MgHfIrGa (F-43m) by DFT-r2SCAN => calculated Eg 1.2 eV
Co4Rh (I4/m), +2% biaxial strain parallel to (001) by DFT-PBEsol => lowest zone-center optical phonon frequency (negative if imaginary) 160.7 cm-1
Cs2FBr (R-3m) by DFT-PBEsol => volume 35 Å³ per atom
Ba2InBiO6 (Fm-3m) by DFT-PBEsol => lowest zone-center optical phonon frequency (negative if imaginary) -131.5 cm-1
L12 CrNi3 by DFT-r2SCAN => unit cell dimension a 3.528 Å, volumetric mass density 8.626 g/cc, nearest-neighbor distance averaged over all atoms 2.495 Å, d_min(Cr–first shell) 2.495 Å, longest Cr–X distance (X = first-shell neighbor) 2.495 Å
Sn4SiGe3 (Pmm2) by DFT-PBEsol => lowest zone-center optical phonon frequency (negative if imaginary) 29.81 cm-1
Zr4PtGe (I422) by DFT-PBEsol => electron-phonon resistivity at 300 K 86 uOhm cm
MgAu2Sn (P4/mmm) by DFT-PBEsol => lowest zone-center optical phonon frequency (negative if imaginary) 28.14 cm-1
SrCaN4 (C2), +1% uniaxial strain parallel to [010] by DFT-r2SCAN => volume 14 Å³ per atom
GeSi3 (I-42d), -3% uniaxial strain parallel to [100] by DFT-r2SCAN => lowest zone-center optical phonon frequency (negative if imaginary) 121.3 cm-1
VPtGe (P2_1/m) by DFT-r2SCAN => lowest zone-center optical phonon frequency (negative if imaginary) 99.51 cm-1
Ca6Si2SO (C2/m) by r²SCAN+rVV10 (remark: doubtful: it includes the strain energy of another functional's geometry) => energy of mixing ΔE_mix (reference states: Ca3SiO and Ca3SiS, both in space group Imma) 38.02 meV atom⁻¹
Co4MnNi3B4 (Amm2) by SevenNet-0 (machine-learned potential) => formation energy per atom -0.3 eV per atom
CdIn2SnAs4 (I-42m) by HISS+SOC => calculated minimum direct band gap 0.605 eV, hole eff. mass (directional harmonic avg.) 0.088 m_e
IrCu2 (C2/m) by SevenNet-0 (machine-learned potential) => bulk modulus K 195 GPa
Cu5Pd (R32) by DFT-PBEsol => N(E) within ~0.2 eV of EF 0.347 states/eV per atom